| Formula | Symmetry | Case | Functional | Remark | Result |
|---|---|---|---|---|---|
| Mg₃Zn₅S₅Se₃ | Pm, No. 6 | P_Se defect (site 3 of 3), on 1 of 6 sublattice sites | MACE-MPA-0 (machine-learned potential) | - | substitution energy 1.54 eV |
| Ra₂LuMoO₆ | Fm-3m, No. 225 | (110)-oriented surface, t_film = 11.8 Å | PET-MAD-S 1.6 (machine-learned potential) | - | γ_surf 1.28 J/m2 |
| Mg5NiO6 | C2/m | neutral H interstitial, 36-atom cell | WC | doubtful | calculated largest E_g near the Fermi energy 0.636 eV |
| Pd₃AuBi₂Sb₆ | R-3, No. 148 | (0001)-oriented surface, t_film = 7.4 Å | OFR2 | doubtful | density of states N(E) averaged over approximately E_F ± 0.2 eV 0.298 states/eV per atom |
| Mo₃As | Pm-3n, No. 223 | - | SG4 | - | bulk elastic modulus 258 GPa |
| Y₃GeTe₂ | Immm, No. 71 | (100)-oriented surface, t_film = 8.4 Å | DFT-LDA | - | vacuum work function 3.69 eV |
| Ti₂AlC | R3m, No. 160 | (11-20)-oriented surface, t_film = 6.1 Å | r2SCAN+D3(BJ)-ATM | - | vacuum work function 3.14 eV |
| Nb₂Mo₂O₁₁ | R-3m, No. 166 | 2D form, layer count 1 | rVV10 | - | formation energy per atom -2.39 eV/atom |